Computed values

| Compound | Space group | Method | Result |
|---|---|---|---|
| cubic Laves phase SrIr<sub>2</sub> | - | DFT (r2SCAN) | square root of the per-axis mean-square displacement (MSD) of Sr at 0 K 0.039 Å; square root of the per-axis mean-square displacement (MSD) of Ir at 0 K 0.033 Å |
| rhombohedral Na<sub>4</sub>HgP<sub>2</sub> | R-3m, No. 166 | r2SCAN+rVV10 | square root of the per-axis mean-square displacement (MSD) of Na at 0 K 0.075 Å; square root of the per-axis mean-square displacement (MSD) of Hg at 0 K 0.042 Å; square root of the per-axis mean-square displacement (MSD) of P at 0 K 0.058 Å |
| monoclinic CsAs<sub>3</sub>O<sub>8</sub> | C2/c, No. 15 | DFT (r2SCAN) | square root of the per-axis mean-square displacement (MSD) of Cs at 0 K 0.051 Å; square root of the per-axis mean-square displacement (MSD) of As at 0 K 0.034 Å; square root of the per-axis mean-square displacement (MSD) of O at 0 K 0.055 Å |
| orthorhombic Y<sub>2</sub>ScSbO<sub>7</sub> | Imma, No. 74 | DFT (r2SCAN) | square root of the per-axis mean-square displacement (MSD) of Y at 0 K 0.039 Å; square root of the per-axis mean-square displacement (MSD) of Sc at 0 K 0.039 Å; square root of the per-axis mean-square displacement (MSD) of Sb at 0 K 0.027 Å; square root of the per-axis mean-square displacement (MSD) of O at 0 K 0.055 Å |
| La2InGaO6 | P21/c | DFT (r2SCAN) | square root of the per-axis mean-square displacement (MSD) of La at 0 K 0.034 Å; square root of the per-axis mean-square displacement (MSD) of In at 0 K 0.031 Å; square root of the per-axis mean-square displacement (MSD) of Ga at 0 K 0.036 Å; square root of the per-axis mean-square displacement (MSD) of O at 0 K 0.058 Å |
| Ba3In2As4 | C2/m | r2SCAN+rVV10 | square root of the per-axis mean-square displacement (MSD) of Ba at 0 K 0.043 Å; square root of the per-axis mean-square displacement (MSD) of In at 0 K 0.042 Å; square root of the per-axis mean-square displacement (MSD) of As at 0 K 0.046 Å |
| AlVAsO6 | P42nm | r2SCAN+U | square root of the per-axis mean-square displacement (MSD) of Al at 0 K 0.042 Å; square root of the per-axis mean-square displacement (MSD) of V at 0 K 0.035 Å; square root of the per-axis mean-square displacement (MSD) of As at 0 K 0.031 Å; square root of the per-axis mean-square displacement (MSD) of O at 0 K 0.049 Å |
| trigonal ThSnI<sub>6</sub> | P-31c, No. 163 | r2SCAN+rVV10 | square root of the per-axis mean-square displacement (MSD) of Th at 0 K 0.037 Å; square root of the per-axis mean-square displacement (MSD) of Sn at 0 K 0.050 Å; square root of the per-axis mean-square displacement (MSD) of I at 0 K 0.052 Å |
| BaSiN2 | Cmce | DFT (r2SCAN) | square root of the per-axis mean-square displacement (MSD) of Ba at 0 K 0.037 Å; square root of the per-axis mean-square displacement (MSD) of Si at 0 K 0.041 Å; square root of the per-axis mean-square displacement (MSD) of N at 0 K 0.057 Å |
| Na6CoSe4 | P63mc | DFT (r2SCAN) | square root of the per-axis mean-square displacement (MSD) of Na at 0 K 0.075 Å; square root of the per-axis mean-square displacement (MSD) of Co at 0 K 0.048 Å; square root of the per-axis mean-square displacement (MSD) of Se at 0 K 0.049 Å |
| rhombohedral FeCrO<sub>3</sub> | R-3, No. 148 | r2SCAN+U | square root of the per-axis mean-square displacement (MSD) of Fe at 0 K 0.038 Å; square root of the per-axis mean-square displacement (MSD) of Cr at 0 K 0.035 Å; square root of the per-axis mean-square displacement (MSD) of O at 0 K 0.051 Å |
| BaGdFe2O5 | Pmma | r2SCAN+U | square root of the per-axis mean-square displacement (MSD) of Ba at 0 K 0.038 Å; square root of the per-axis mean-square displacement (MSD) of Gd at 0 K 0.033 Å; square root of the per-axis mean-square displacement (MSD) of Fe at 0 K 0.039 Å; square root of the per-axis mean-square displacement (MSD) of O at 0 K 0.060 Å |